Simulation summary

With PET-MAD-S 1.6 (machine-learned potential), we obtain for orthorhombic TiTaNb₂Co₄ (Amm2, #38) (-0.8% uniaxial strain along [001]) a volume of 13.6 Å³/atom.
With MACE-MPA-0 (machine-learned potential), we obtain for monoclinic TaMo₅N₆ (C2/m, #12) (+3% biaxial strain in the (001) plane) a volume of 10.6 Å³/atom.
With PBE+D3, we obtain for chalcopyrite CuInSe₂ (-1% uniaxial strain along [001]) a calculated band gap of 0.00 eV. As measured, unstrained CuInSe2 (I-42d) has a band gap of 1.0 eV.
Calculations on rhombohedral Ca₂HgGa₂O₆ (R3̄m, #166) with PBEsol yield an energy of formation of -1.70 eV/atom.
With PBEsol, we obtain for FeHf2NbO8 (Cmm2) (remark: doubtful) a mean electron mass of 1.82 m_e.
Calculations on B27 TiSi with PBEsol (remark: without LO-TO splitting) yield a top optical phonon of 465 cm-1.
With r2SCAN, we obtain for hexagonal SbAgSn₂Al₂ (P6̄m2, #187) (remark: doubtful) a density of states within about 0.2 eV of the Fermi level of 0.329 states/eV per atom.
Calculations on ScVAs2 (R-3m) (+1.6% biaxial strain in the (0001) plane, other dimensions held) with PBE yield a density of states within about 0.2 eV of the Fermi level of 0.907 states/eV per atom, a mean Fermi velocity of 2.048 10⁵ m/s, a spin polarisation near the Fermi level of 80.61 % and a largest spin moment on one atom of 1.929 μB.